compound; system; method; remark; log10 of the rate constant of crossing the barrier in s⁻¹ (from the adsorbed state, 300 °C); log10 of the rate constant of crossing the barrier in s⁻¹ (from the adsorbed state, 400 °C)
H-passivated Si(100)-(2×1), each dimer atom bonded to one H; reaction Si-H* + AlMe3 → Si-AlMe2* + CH4 (ligand exchange on a hydrogen-ended surface), slab model with a 1.18 nm² lateral cell; transition-state theory on ωB97M-V//r2SCAN+rVV10; not checked against measurements; 1.4; 3.0